reaction Ru(C2H5)Cp(CO)2* → Ru(C2H5)Cp(CO)* + CO* on Ru(10-15) precovered with 1.8 (Cp) per nm², 1.69 nm² of surface per periodic cell by rev-vdW-DF2 → Ru-C distance in the transition state (breaking bond) 2.44 Å, magnitude of the transition state's imaginary frequency (rigid slab) 82 cm-1, net Bader charge on the adsorbate in the transition state -0.69 e, zero-point correction to the forward barrier -0.01 eV